[r2SCAN+rVV10] bare m-HfO2(001) + 5.7 HCl(ads)/nm² in a rearranged geometry, 1.05 nm² cell (remark: a rebuilt layer, which a real surface needn't reach; from a provisional projection): mean Cl-Hf ICOHP for added Cl bonded to 2 Hf = -3.05 eV, mean Cl-Hf bond order (ICOBI) for added Cl bonded to 2 Hf = 0.45